With r²SCAN+D3(BJ), we obtain for Sb replacing Sn (Sb(Sn)) (site 1 of 2) in magnesium tin zinc oxide (Mg₃Sn₂ZnO₆) (Pm) (1/4 substitution) an a of 3.686 angstrom, a length of lattice vector b of 4.162 angstrom, a c of 10.00 angstrom, an average distance from the dopant site to its 4 nearest neighbors of 2.263 angstrom and a volumetric strain based on volume per atom of 1.502 %.

With DFT-r2SCAN, we obtain for Zr substituting for Sc in LiSc2NbN4 (Fmm2) (1 in 8) an a of 6.217 angstrom, a length of lattice vector b of 9.047 angstrom, a c of 6.228 angstrom, an average distance from the dopant site to its 6 nearest neighbors of 2.217 angstrom and a volumetric strain based on volume per atom of 0.179 %.

With DFT-r2SCAN, we obtain for Cd substituting for Ag in Sr2Ir3AgSn4 (P-4m2) (1 in 4) an a of 4.592 angstrom, a c of 10.93 angstrom, an average distance from the dopant site to its 4 nearest neighbors of 2.779 angstrom and a volumetric strain based on volume per atom of 0.343 %.

With DFT-r2SCAN, we obtain for S replacing N (S(N)) (site 1 of 2) in In₄N₂PAs (P1) (1/8 substitution) an a of 3.940 angstrom, a length of lattice vector b of 6.821 angstrom, a c of 6.848 angstrom, an average distance from the dopant site to its 4 nearest neighbors of 2.689 angstrom and a volumetric strain based on volume per atom of 3.591 %.

Calculations on MnNi₆Zn intermetallic (P6̄m2) with DFT-r2SCAN yield an a of 5.028 angstrom and a c of 4.072 angstrom.

With DFT-r2SCAN, we obtain for La₃Ir₈In intermetallic (Cm) an a of 9.377 angstrom, a length of lattice vector b of 5.414 angstrom and a c of 9.420 angstrom.

Calculations on Pt substituting for Au in YAuGa6 (P4/mmm) (1 in 4) with DFT-r2SCAN yield an a of 4.418 angstrom, a c of 7.748 angstrom, an average distance from the dopant site to its 8 nearest neighbors of 2.562 angstrom and a volumetric strain based on volume per atom of -1.039 %.

Calculations on P replacing Si (P(Si)) (site 1 of 8) in GeSi₈C (R3m) (1/32 substitution) with DFT-r2SCAN yield an a of 3.743 angstrom, a c of 45.52 angstrom, an average distance from the dopant site to its 4 nearest neighbors of 2.323 angstrom and a volumetric strain based on volume per atom of -0.097 %.

Calculations on N substituting for O (site 1 of 3) in MgO (Ibam) (1 in 24) with DFT-r2SCAN yield an a of 6.102 angstrom, a length of lattice vector b of 21.40 angstrom, a c of 4.180 angstrom, an average distance from the dopant site to its 5 nearest neighbors of 2.087 angstrom and a volumetric strain based on volume per atom of 0.650 %.

Calculations on Mn₂ZnGa intermetallic (P4/mmm) with DFT-r2SCAN yield an a of 3.855 angstrom and a c of 3.684 angstrom.

With DFT-r2SCAN, we obtain for Se replacing O (Se(O)) (site 1 of 4) in barium niobium oxide (Ba₂Nb₅O₉) (P4/mmm) (1/18 substitution) an a of 4.285 angstrom, a c of 12.14 angstrom, an average distance from the dopant site to its 4 nearest neighbors of 2.376 angstrom and a volumetric strain based on volume per atom of 4.199 %.

Calculations on W3MoS6Se2 (P-6m2) with r²SCAN+rVV10 yield an a of 3.202 angstrom and a c of 25.28 angstrom.

With DFT-r2SCAN, we obtain for ordered In₀.₆Ga₀.₄Te (I4/mmm) an a of 4.336 angstrom, a c of 30.23 angstrom, a density of 6.556 g/cm^3, a mean nearest-neighbor separation of 3.005 angstrom and a minimum nearest-neighbour distance of 2.970 angstrom.

With DFT-PBEsol, we obtain for Co replacing Hf (Co(Hf)) in c-Hf₃N₄ (1/12 substitution) an a of 6.641 angstrom and a volumetric strain based on volume per atom of -0.469 %.

With DFT-r2SCAN, we obtain for Ti3Co (C2/m) an a of 5.338 angstrom, a length of lattice vector b of 8.822 angstrom, a c of 3.071 angstrom, a density of 5.681 g/cm^3, a mean nearest-neighbor separation of 2.557 angstrom and a mean separation ⟨d⟩ between cobalt and its 8 closest neighbors of 2.595 angstrom.

Calculations on calcium platinum zinc silicide (Ca₂Pt₄ZnSi₃) (P4̄m2) with DFT-r2SCAN yield an a of 4.200 angstrom and a c of 9.988 angstrom.

With DFT-r2SCAN, we obtain for Zn replacing Ge (Zn(Ge)) (site 2 of 2) in ordered CoGe₀.₅Si₀.₅ (R3) (1/8 substitution) an a of 6.319 angstrom, a c of 15.71 angstrom, an average distance from the dopant site to its 13 nearest neighbors of 2.609 angstrom and a volumetric strain based on volume per atom of 0.628 %.

With DFT-r2SCAN, we obtain for barium nickel silicide (BaNiSi) (P4/nmm) an a of 4.039 angstrom, a c of 9.977 angstrom, a density of 4.573 g/cm^3, a mean nearest-neighbor separation of 2.638 angstrom and a minimum nearest-neighbour distance of 2.277 angstrom.

Calculations on W3MoSi8 (P4/mmm) with DFT-r2SCAN yield an a of 3.210 angstrom and a c of 15.61 angstrom.

Calculations on Al replacing Si (Al(Si)) in palladium silicide (Pd₂Si) (P4/nmm) (1/8 substitution) with DFT-r2SCAN yield an a of 3.749 angstrom, a c of 6.270 angstrom, an average distance from the dopant site to its 9 nearest neighbors of 2.612 angstrom and a volumetric strain based on volume per atom of 0.323 %.

With DFT-HSE06, we obtain for C substituting for P (site 1 of 2) in MgSb2P2O10 (P1) (1 in 6) an a of 5.543 angstrom, a length of lattice vector b of 5.328 angstrom, a c of 7.629 angstrom, an average distance from the dopant site to its 4 nearest neighbors of 1.638 angstrom and a volumetric strain based on volume per atom of -5.128 %.

With DFT-r2SCAN, we obtain for tantalum niobium vanadium carbide (Ta₃NbV₂C₆) (P4mm) an a of 3.105 angstrom and a c of 13.10 angstrom.

With DFT-r2SCAN, we obtain for In replacing Ni (In(Ni)) in calcium nickel nitride (Ca₂NiN₂) (I4/mmm) (1/6 substitution) an a of 3.551 angstrom, a c of 12.34 angstrom, an average distance from the dopant site to its 2 nearest neighbors of 1.990 angstrom and a volumetric strain based on volume per atom of 1.777 %.

With DFT-PBEsol, we obtain for Cu replacing Fe (Cu(Fe)) in potassium iron arsenide (KFeAs) (P4/nmm) (1/8 substitution) an a of 3.843 angstrom, a c of 10.58 angstrom, an average distance from the dopant site to its 4 nearest neighbors of 2.397 angstrom and a volumetric strain based on volume per atom of 0.794 %.

Calculations on Ti₂Pt₃ intermetallic (Cmcm) with DFT-r2SCAN yield an a of 14.18 angstrom, a length of lattice vector b of 4.751 angstrom, a c of 4.628 angstrom, a density of 14.51 g/cm^3, a mean nearest-neighbor separation of 2.638 angstrom and a minimum nearest-neighbour distance of 2.616 angstrom.

Calculations on I substituting for Te (site 2 of 5) in La4SbTe7 (P-4m2) (1 in 14) with DFT-r2SCAN yield an a of 4.558 angstrom, a c of 18.71 angstrom, an average distance from the dopant site to its 8 nearest neighbors of 3.323 angstrom and a volumetric strain based on volume per atom of 0.782 %.

Calculations on Ag replacing Pb (Ag(Pb)) in lead ruthenium zirconium oxide (PbRu₂ZrO₆) (R3) (1/4 substitution) with DFT-r2SCAN yield an a of 5.456 angstrom, a c of 14.04 angstrom, an average distance from the dopant site to its 3 nearest neighbors of 2.247 angstrom and a volumetric strain based on volume per atom of -1.276 %.

Calculations on Na replacing K (Na(K)) in K₂P₂O₅F₂ (C2/c) (1/8 substitution) with DFT-HSE06 yield an a of 12.81 angstrom, a length of lattice vector b of 7.818 angstrom, a c of 7.202 angstrom, an average distance from the dopant site to its 7 nearest neighbors of 2.710 angstrom and a volumetric strain based on volume per atom of -2.111 %.

With DFT-PBEsol, we obtain for Ni replacing Mn (Ni(Mn)) in MnFeAl₄ intermetallic (P4/mmm) (1/4 substitution) an a of 2.996 angstrom, a c of 8.488 angstrom, an average distance from the dopant site to its 8 nearest neighbors of 2.491 angstrom and a volumetric strain based on volume per atom of -0.245 %.

With DFT-r2SCAN, we obtain for Li replacing Mg (Li(Mg)) (12-fold site) in Mg₂ScCu intermetallic (C2/m) (1/16 substitution) an a of 6.338 angstrom, a length of lattice vector b of 6.339 angstrom, a c of 8.382 angstrom, an average distance from the dopant site to its 12 nearest neighbors of 3.200 angstrom and a volumetric strain based on volume per atom of -0.203 %.

With DFT-r2SCAN, we obtain for Zr substituting for Te in alpha-TeO2 (P41212) (1 in 8) an a of 4.938 angstrom, a c of 7.309 angstrom, an average distance from the dopant site to its 4 nearest neighbors of 2.069 angstrom and a volumetric strain based on volume per atom of -1.402 %.

With DFT-r2SCAN, we obtain for Ga replacing Hg (Ga(Hg)) (site 1 of 4) in cadmium mercury zinc telluride (CdHg₄Zn₃Te₈) (Cm) (1/12 substitution) an a of 7.842 angstrom, a length of lattice vector b of 4.520 angstrom, a c of 29.71 angstrom, an average distance from the dopant site to its 4 nearest neighbors of 2.697 angstrom and a volumetric strain based on volume per atom of 0.000 %.